compound & system & functional & remark & result \\
\hline
CH3C adlayer on the Ni/Si-terminated NiSi(010) surface (b < a < c) & supercell area of 1.16 nm² & optB88-vdW//rev-vdW-DF2 & not checked against measurements; the surface itself rearranges & average formation energy per adsorbate with respect to CH4 and H2 gases, 5.2 adsorbates/nm² 1.68 eV; average formation energy per adsorbate with respect to CH4 and H2 gases, 6.9 adsorbates/nm² 1.85 eV; average formation energy per adsorbate with respect to CH4 and H2 gases, 7.8 adsorbates/nm² 1.95 eV; average formation energy per adsorbate with respect to CH4 and H2 gases, 8.7 adsorbates/nm² 2.06 eV; average formation energy per adsorbate with respect to CH4 and H2 gases, 11.3 adsorbates/nm² 2.63 eV \\
an adlayer of atomic B on Co(0001) & 0.85 nm² cell & RPBE//rev-vdW-DF2 & not checked against measurements; at best metastable in rev-vdW-DF2; lies above a mixture of thinner and denser layers in rev-vdW-DF2; may be far too high, as forms that rebuild the surface were set aside & average formation energy per adsorbate with respect to BH3 and H2 gases, 14.1 adsorbates/nm² -0.81 eV \\
adlayer of atomic Si on Si-terminated HfSi(210) (axes b < c < a) & supercell area of 1.07 nm² & r²SCAN+rVV10//rev-vdW-DF2 & not checked against measurements; lies above a mixture of thinner and denser layers in rev-vdW-DF2 & average formation energy per adsorbate with respect to SiH4 and H2 gases, 3.7 adsorbates/nm² -0.09 eV; average formation energy per adsorbate with respect to SiH4 and H2 gases, 5.6 adsorbates/nm² -0.07 eV; average formation energy per adsorbate with respect to SiH4 and H2 gases, 7.5 adsorbates/nm² -0.10 eV; average formation energy per adsorbate with respect to SiH4 and H2 gases, 9.4 adsorbates/nm² -0.15 eV; average formation energy per adsorbate with respect to SiH4 and H2 gases, 11.2 adsorbates/nm² -0.16 eV; average formation energy per adsorbate with respect to SiH4 and H2 gases, 13.1 adsorbates/nm² -0.17 eV \\
an adlayer of (CH3)3CN on Si-terminated Mo3Si(110) & 2.03 nm² cell & RPBE//rev-vdW-DF2 & not checked against measurements; a forced packing, past saturation; lies above a mixture of thinner and denser layers in rev-vdW-DF2 & adlayer formation energy per adsorbate at 4.4 nm⁻², from CH4(g), NH3(g) and H2(g) 5.37 eV \\